DFT results

At the PBEsol ΔSCF on r2SCAN geometries level, Mg on Ga's site next to S on P's site in zinc-blende GaP (F-43m) (charge 0, atom: P with 3 Ga at 2.32 to 2.34 Å and 1 Mg at 2.45 Å, 2.5 Å from the defect) (remark: such values missed their lab check, which had only other elements; one k-point can split like atoms by about 0.3 eV) shows a P 2p binding energy shift with respect to the pristine bulk of -0.50 eV.
According to r2SCAN ΔSCF, a vacancy on the Si sublattice next to P replacing Si (V_Si–P_Si) in ZrSiO₄ (zirconium(IV) silicate) (I4₁/amd, tetragonal) (charge -3, atom: P with 4 O at 1.53 to 1.55 Å, part of the defect) (remark: such values missed their lab check, which had only other elements) has a P 2p core-level shift with respect to P_Si in the +1 charge state of -1.03 eV, a P 2p BE shift due to initial-state effects, relative to the P-on-Si defect at q = +1 of -1.03 eV and a final-state screening term in ΔE_B(P 2p) relative to P_Si(q = +1) of 0.00 eV.
At the HSE06 ΔSCF on r2SCAN geometries level, B on C's site next to P on C's site in 4H-SiC (P63mc) (4H polytype, charge 0, on the C site with 4 Si at 1.89 Å and the C site with 4 Si at 1.88 to 1.90 Å, atom: P with 4 Si at 2.14 to 2.15 Å, part of the defect) (remark: such values missed their lab check, which had only other elements) shows a P 2p core-level shift with respect to P_Si in the +1 charge state of -3.63 eV.
According to HSE06 ΔSCF on r2SCAN geometries, Sn on In's site next to a vacancy of P in zinc-blende InP (F-43m) (charge 0, atom: P with 3 In at 2.56 to 2.57 Å and 1 Sn at 2.64 Å, 2.6 Å from the defect) (remark: such values missed their lab check, which had only other elements; one k-point can split like atoms by about 0.3 eV) has a P 2p binding energy shift with respect to the pristine bulk of -0.05 eV.
At the HSE06 ΔSCF on r2SCAN geometries level, P replacing N next to Li replacing Ga (P_N–Li_Ga) in hexagonal gallium mononitride (charge -2, atom: P with 3 Ga at 2.19 Å and 1 Li at 2.23 Å, part of the defect) (remark: such values missed their lab check, which had only other elements) shows a P 2p core-level shift with respect to P_Ga in the +2 charge state of -7.76 eV.